{"formula": "monoclinic ordered AgTa0.5Nb0.5O3", "sg": "C2", "xc": "GGA-PBE", "⟨d_NN⟩ (Ag site, 4-fold coordination) [Å]": 2.553}